Simulation summary

- lithium niobate-type magnesium titanium trioxide, Br substituting for O (Br_O), 1 out of 24: HSE06 a 5.122 Å, c 14.03 Å, mean distance between the dopant and its 4 nearest neighbours 2.428 Å, relative change in volume per atom 5.633 %
- rhombohedral Ag2Pt3 in R-3m: r2SCAN DOS near EF (about ±0.4 eV) 0.759 states/eV per atom
- (11-20) rhombohedral Al2NP surface in R3m, 3.5 Å thick film: HSE06 theoretical smallest valence-to-conduction band gap at the same k-point 3.822 eV
- trigonal Ag2SrTe2 in P-3m1: PBEsol a 4.628 Å, c 7.545 Å
- tetragonal InIrY2 in P4/mmm: PBEsol elastic stiffness coefficient c33 85.20 GPa, elastic stiffness coefficient c44 51.50 GPa, ν (Hill average) 0.352, polycrystalline longitudinal sound velocity 3.698 km s⁻¹, shear sound speed (polycrystalline) 1.768 km s⁻¹, θD from elastic constants 209.4 K
- orthorhombic SnFeAg2SeS3 in Pmn2_1: PBEsol (remark: not the ground state) avg. distance from S to its 4 NNs 2.429 Å
- orthorhombic CoWTi2 in Cmmm: PET-OMat-S (machine-learned potential) B0 175 GPa
- (10-10) rhombohedral Au3Sc4Ge surface in R-3m, 5.5 Å thick film: r2SCAN DOS near EF (about ±0.2 eV) 0.659 states/eV per atom
- (10-10) trigonal CuRh3Ti2 surface in P-3m1, 7.4 Å thick film: r2SCAN+SOC vacuum work function 4.09 eV
- Ag3TaSSe3 in R3m, neutral S vacancy, 32-atom cell, from the pure elements: PBEsol E_f 2.62 eV
- (010) monoclinic ZnHg2SeTe2 surface in Cm, 6.6 Å thick film: PBEsol theoretical smallest valence-to-conduction band gap at the same k-point 1.030 eV
- tetragonal ZnCd2MgSe4 in P-42m, neutral Zn-on-Cd antisite defect (Zn_Cd), pure-element reservoirs, 32-atom supercell: r2SCAN+SOC (remark: doubtful: it includes the strain energy of another functional's geometry) E_f -0.06 eV